{"compound": "aqueous oxidation of the Si-Si bond of SiH-Si under the dimer of a nine-atom cage cut from Si(100) and capped with H (a cluster model of silicon) by H2O2", "system": "3 further explicit waters, etchant at 1 mol/L, multistep oxidation", "method": "PBE0-D3(BJ)/SMD//B3LYP-D4", "remark": "this method missed its lab check; in ωB97M-V/SMD it lies below a neighboring minimum, so is no barrier from that side", "Gibbs energy change at 25 °C on going from the separated reactants to transition state 1 (Si-O formation accompanied by 2 H transfers) [kJ/mol]": 88.2}
{"compound": "the aqueous oxidation of the Si-Si bond of SiH(OH)-SiH2 in the ring SiH(OH)(SiH2)3 (a cluster model of amorphous silicon) by peracetic acid", "system": "3 further explicit waters, etchant at 1 mol/L, multistep oxidation", "method": "ωB97M-V/SMD//B3LYP-D4", "remark": "this method missed its lab check; in ωB97M-V/SMD it lies below a neighboring minimum, so is no barrier from that side", "free energy of TS1 (Si–O formation with H transfer) relative to the isolated reactants at 25 °C [kJ/mol]": 60.0}
{"compound": "the aqueous cleavage of the Si-N bond of Si(NH2)2F-NHSiH3 (a cluster model of silicon nitride) by H3PO4 with H3O⁺", "system": "3 further explicit waters, etchant at 1 mol/L, its parts already together, associative path", "method": "PBE0-D3(BJ)/SMD//B3LYP-D4", "remark": "this method missed its lab check; in ωB97M-V/SMD it lies below a neighboring minimum, so is no barrier from that side", "G_rel of the 1st TS (forming Si–O bond, 25 °C, zero at separated reactants) [kJ/mol]": -16.8, "G_rel (TS5, H transfer, 25 °C, zero at separated reactants) [kJ/mol]": -125.3}
{"compound": "the aqueous cleavage of the Ti-N bond of Ti(OH)3-NHTi(OH)3 (a cluster model of the oxidised surface of a nitride of Ti) by HBr", "system": "3 further explicit waters, etchant at 1 mol/L, its parts already together, a path on which the metal first binds the new group", "method": "LC-ωPBE-D3(BJ)/SMD//B3LYP-D4", "remark": "this method missed its lab check; the vibrations don't confirm a saddle; includes the metal's uptake of water; the metal may hold too few waters; forms with a further bridge, which can be much lower, were left out", "G_rel of the 1st TS (forming Ti–Br bond, 25 °C, zero at separated reactants) [kJ/mol]": -28.1}
{"compound": "aqueous oxidation of the Si-As bond of SiH2(OH)-AsH2 (a cluster model of arsenic-doped silicon) by H2O2", "system": "3 further explicit waters, etchant at 1 mol/L, multistep oxidation", "method": "ωB97M-V/C-PCM//B3LYP-D4", "remark": "this method missed its lab check; in ωB97M-V/SMD it lies below a neighboring minimum, so is no barrier from that side", "free energy of TS1 (Si–O formation with H transfer) relative to the isolated reactants at 25 °C [kJ/mol]": 63.3}
{"compound": "wet-etch step in which liquid water breaks the Si-H bond of the silicon model cluster Si(SiH3)3-H", "system": "3 further explicit waters, in pure water, associative path", "method": "DLPNO-CCSD(T)/CBS//B3LYP-D4 plus ωB97M-V/SMD solvation", "remark": "this method missed its lab check; in ωB97M-V/SMD it lies below a neighboring minimum, so is no barrier from that side", "Gibbs energy change at 25 °C on going from the separated reactants to transition state 1 (Si-O formation accompanied by 2 H transfers) [kJ/mol]": 140.5}
{"compound": "acid attack by H3O⁺ on the phosphosilicate glass (PSG) model cluster PO(OH)2-OPO(OH)2 in water with hydrolysis of the P–O bond", "system": "3 further explicit waters, etchant at 1 mol/L, associative path", "method": "ωB97M-V/C-PCM//B3LYP-D4", "remark": "this method missed its lab check; in ωB97M-V/SMD it lies below a neighboring minimum, so is no barrier from that side; probably too high, as the hydronium must stay beside the bond", "free energy of TS1 (P–O formation with H transfer) relative to the isolated reactants at 25 °C [kJ/mol]": 70.9}
{"compound": "aqueous cleavage of the Ge-Ge bond of GeH2(GeH3)-GeH3 (a cluster model of germanium) by water (helped by F⁻)", "system": "3 further explicit waters, etchant at 1 mol/L, direct path with no adduct", "method": "r2SCAN-D4/SMD//B3LYP-D4", "remark": "this method missed its lab check; no saddle was found, so a constrained structure stands in for it", "ΔG(TS1) vs. separated reactants (Ge-O forms, Ge-Ge breaks, H transfer, 25 °C) [kJ/mol]": 146.6}
{"compound": "the aqueous cleavage of the Si-N bond of Si(NH2)2(OH)-NHSiH3 (a cluster model of silicon nitride) by water (helped by H3PO4)", "system": "3 further explicit waters, etchant at 1 mol/L, associative path", "method": "ωB97M-V/C-PCM//B3LYP-D4", "remark": "this method missed its lab check; the vibrations don't confirm a saddle", "G_rel of the 1st TS (forming Si–O bond, 25 °C, zero at separated reactants) [kJ/mol]": 24.2}
{"compound": "the aqueous oxidation of the In-P bond of In(OH)2(H2O)-PH2 (a cluster model of InP) by HO2⁻", "system": "3 further explicit waters, etchant at 1 mol/L, multistep oxidation", "method": "ωB97M-V/C-PCM//B3LYP-D4", "remark": "this method missed its lab check; probably too high, as this functional overestimates saddles with a long O-O bond; includes the metal's uptake of water; the metal may hold too few waters", "Gibbs energy of the first transition state relative to the separated reactants (P-O forms, O-O breaks and 2 H transfers, 25 °C) [kJ/mol]": 60.1}
{"compound": "neutral Si–Ge bond hydrolysis in SiH2(OH)–GeH3 (SiGe cluster model) in water", "system": "3 further explicit waters, in pure water, associative path", "method": "ωB97M-V/C-PCM//B3LYP-D4", "remark": "this method missed its lab check; in ωB97M-V/SMD it lies below a neighboring minimum, so is no barrier from that side", "Gibbs energy change at 25 °C on going from the separated reactants to transition state 1 (Si-O formation accompanied by 2 H transfers) [kJ/mol]": 84.8, "Gibbs free energy of TS2 (Si–Ge bond cleavage) relative to the separated reactants at 25 °C [kJ/mol]": 88.0}
{"compound": "W-O bond breaking by H2PO4⁻(aq) in WO3 modeled as a WO2(OH)-OWO2OH cluster", "system": "3 further explicit waters, etchant at 1 mol/L, a path on which the metal first binds the new group", "method": "PBE0-D3(BJ)/SMD//B3LYP-D4", "remark": "this method missed its lab check; in ωB97M-V/SMD it lies below a neighboring minimum, so is no barrier from that side; includes the metal's uptake of water; the metal may hold too few waters; forms with a further bridge, which can be much lower, were left out", "free energy of TS1 (W–O formation with H transfer) relative to the isolated reactants at 25 °C [kJ/mol]": -40.9}